Computed values

Task: estimate the DFT (PBE) result for the GaInAsSb(100) surface [Pmm2, #25] (10.9 Å slab).
Answer: surface energy 0.35 J m⁻²

Task: estimate the DFT (PBEsol) result for the (010) surface of M'-YTaO4 [P2/c] (16.3 Å film).
Answer: surface energy 0.74 J m⁻²

Q: What does PET-OMat-S (machine-learned potential) give for the Au4Mn(110) surface [I4/m, #87] (9.1 Å slab)?
A: The surface energy is 1.00 J m⁻².

Q: What does BLYP give for the Al2CuMg(001) surface [Cmcm, #63] (14.1 Å slab) (remark: doubtful: it includes the strain energy of another functional's geometry)?
A: The surface energy is 0.95 J m⁻².

Q: What does EAM (force field) give for the Pd2CoFe(110) surface [Pmmm, #47] (8.7 Å slab)?
A: The surface energy is 1.62 J m⁻².

Q: What does DFT (r2SCAN) give for the zincblende CuCl(110) surface [F-43m, #216] (5.6 Å slab)?
A: The surface energy is 0.02 J m⁻².

Q: What does MACE-MPA-0 (machine-learned potential) give for the NbTi2CN2(010) surface [Imm2, #44] (6.4 Å slab)?
A: The surface energy is 1.54 J m⁻².

Q: What does DFT (LDA) give for the GaInAlPSb2(110) surface [C2221, #20] (17.2 Å slab) (remark: doubtful: it includes the strain energy of another functional's geometry)?
A: The surface energy is 0.75 J m⁻².